First-principles data

crystal	symmetry	theory	remark	ΔEf [eV atom⁻¹]
La2NiAgZn	P2_1/m	PBEsol	-	-0.31
Mg3PtPd2	P4/mmm	HSE06	-	-0.91
Sn3Ge4S3Te4	Cm	HSE06	-	-0.16
Hf2Nb3C2N3	C2/m	optB88-vdW	doubtful: it includes the strain energy of another functional's geometry	-1.29
TaNbMo2	P4/mmm	optB88-vdW	doubtful: it includes the strain energy of another functional's geometry	-0.17
ZrNi2Te3	P2_1/m	r2SCAN+D3(BJ)	-	-0.60
YSc2Hf3Ir6	Immm	r2SCAN+SOC	-	-0.99
Sr2TaNbO6	Fm-3m	HSE06	doubtful: it includes the strain energy of another functional's geometry	-2.90
BaSr3S4	P6_3/mmc	PBEsol	-	-2.07
Eu5Pd2	C2/c	r2SCAN	-	-0.51
TaV2Ga	P4/mmm	OFR2	doubtful: it includes the strain energy of another functional's geometry	-0.17
Rb2KRhCl6	P-3m1	rev-vdW-DF2	-	-1.65
InAl6Sb7	R3m	PBEsol	-	-0.10
K2Rb3AuO2Te	Pmm2	MACE-MPA-0 (machine-learned potential)	-	-1.10
Co3Ni4Cu	P4mm	r2SCAN	-	0.02
Cs4IrSO3	Cm	LDA	doubtful: it includes the strain energy of another functional's geometry	-1.42
Nb6Fe2CuNi	Fmm2	GAM	doubtful: it includes the strain energy of another functional's geometry	0.31
Ta4GaTe4S4	F-43m	HSE06	-	-0.83
B4P3N	Imm2	rev-vdW-DF2	-	-0.17
Pb4Sn4Te5Se3	Cm	rev-vdW-DF2	-	-0.37
CrN2	P-6m2	r2SCAN	-	-0.33
TaV5W6	Immm	TM	doubtful: it includes the strain energy of another functional's geometry	-0.06
Ca2RuRhO6	C2/m	SevenNet-0 (machine-learned potential)	-	-1.78
SrCaTe4	P4/nbm	r2SCAN	-	-1.28